{"formula": "reduced-density amorphous InGaZnO4 (ρ = 5.53 g cm⁻³)", "case": "In atom (bonded to 5 O; 3.94 Å from the defect) at an O vacancy holding one H (charge +1; as H on metal; the missing O was bonded to 1 Ga and 2 Zn; nearest metals Ga at 1.7 Å, Zn at 1.8 Å, Zn at 2.4 Å, Zn at 3.3 Å and Zn at 3.4 Å)", "xc": "LAK on r²SCAN geometries", "remark": "such values missed their lab check, which had only other elements; a learned potential made the glass", "quadrupole coupling C_Q of ¹¹⁵In [MHz]": 112}